Computed values

ωB97X-D3(BJ) gives gaseous RhH(C2H4)(PH2)Cp a permanent electric dipole moment (μ) of 2.82 D.
RPBE//rev-vdW-DF2 gives the reaction Rh(hfac)(CO)2* → Rh(hfac)(CO)* + CO* on Rh(211) precovered with 5.6 Al per nm² (1.78 nm² cell, hfac: hexafluoroacetylacetonate) a transition-state energy referenced to the vapour-phase reactant of -2.52 eV.
RPBE//r²SCAN+rVV10 gives the ligand transfer F* + B(CH3)3 → CH3* + BF(CH3)2, which hands CH3 to a top Al atom (originally bonded to 5 F) on α-AlF3(01-12) (CN = 5 site) (1.92 nm² cell) (remark: r2SCAN+rVV10 missed its lab check on barriers) an activation energy from the adsorbed state of 0.81 eV, a TS energy relative to separated reactants of 1.06 eV, a reverse barrier from the adsorbed products of 0.17 eV and an overall energy barrier, desorption included (largest energy rise from any state to any later state) of 1.26 eV.
hybrid DFT (HSE06) gives Li on the C site in zinc blende SiC (charge +1, 2 unpaired electrons, Li relaxed off the site, like an interstitial beside a vacancy) (remark: from a small supercell, whose images affect the defect strongly; rough, as a distortion around the defect is nearly unstable) a stretching constant k(Li–Si) for the 7th nearest Si among atoms neighboring Li or its starting site of 0.1 eV/Å².
DFT (PBEsol) predicts that antipolar orthorhombic Hf0.5Zr0.5O2 (space group Pbca) in which aluminum and gadolinium substitute for 6.25% and 6.25% of the cations, respectively, and 3.12% of the oxygen sites are left empty to compensate (stress-free, one quasi-random Hf14Zr14Al2Gd2O62 cell) (remark: not checked against measurements) has a relative energy with respect to the ferroelectric Pca2_1 phase of -15.2 meV per formula unit.
LAK on r²SCAN geometries predicts that an O atom (bonded to 2 In and 2 Zn; 3.25 Å from the defect) at an O vacancy (charge +2; the missing O was bonded to 4 Zn; nearest metals Zn at 2.0 Å, Zn at 2.1 Å, Zn at 2.1 Å, Zn at 2.3 Å and Ga at 3.3 Å) in a-InGaZnO (In:Ga:Zn = 5:1:6) (remark: such values missed their lab check; a learned potential made the glass) has a ¹⁷O NMR quadrupolar coupling parameter C_Q of 0.93 MHz.
ωB97X-D3(BJ) gives gas-phase ligand exchange between Mo(CH3)Cl4 and Al(CH3)3 to form Mo(CH3)2Cl3 and Al(CH3)2Cl a transition-state entropy at 298 K and 1 bar (relative to the separated reactants, doublet path, step 2 of 2) of -193.3 J/(mol K) and a zero-point contribution to the transition-state enthalpy (relative to the separated reactants, doublet path, step 2 of 2) of 8.7 kJ/mol.
LAK + defect scattering theory gives a pair made of an O interstitial defect and an Al vacancy in Al8Mo3 (C2/m, monoclinic) (vacancy on the 4i Al site whose nearest neighbor is Mo at 2.55 Å, cell with β = 101°) (remark: not checked against measurements; only the initial slope, as a whole at.% may add far less; may not be converged with the cell's size) a Δρ_0,avg/c in the dilute limit of 3950 μΩ cm per at.%.
PBE0-D3(BJ)//ωB97X-D3(BJ) predicts that the gas-phase dissociation PH(NEtMe)2 → P(NEtMe)2 + H (remark: not checked against measurements) has an energy required to break the bond at T = 0 K of 3.09 eV.
rev-vdW-DF2//r²SCAN+rVV10 gives the removal of one surface atom as H2O(g) on initially bare bixbyite In2O3(111) surface at an adsorbed HCl coverage of 6.8 nm⁻² (1.78 nm² cell) (remark: not checked against measurements; a rebuilt layer, which a real surface needn't reach; an upper bound) a removal energy at the easiest site found, with any ligands taken from the surface of 1.24 eV.
HSE06-D3(BJ)//r²SCAN+rVV10 gives the reaction O-H* + ZnEt2 → O-ZnEt* + C2H6 (first ligand exchange) on hydroxylated bixbyite Y2O3(111) with 3.1×10¹⁴ cm⁻² bridging OH groups (1.94 nm² cell) (remark: not checked against measurements) an adsorption energy before reaction, E(adsorbed) − E(separated) of -1.58 eV, a reaction energy from separated reactants to separated products of -1.23 eV, a reaction energy to the adsorbed product state, referenced to the separated reactants, before desorption of -1.49 eV and an E_des of the gaseous product of 0.26 eV.
rev-vdW-DF2 gives the band of the Si-O stretch of OH bonded to Si (mixed with the motion of the slab's own bonds; the lower in wavenumber of 2 such; 2 modes per cell) at the reacting site after the step O-H* + SiMe3(NEt2) → O-SiMe2(NEt2)* + CH4 on α-cristobalite SiO2(101) with a single-silanol density of 4.9 nm⁻² (1.6 nm² cell) (remark: such values missed their lab check in r2SCAN+rVV10; the product may have lower forms) an intensity-weighted ⟨ν̃_harm⟩ of 883 cm⁻¹.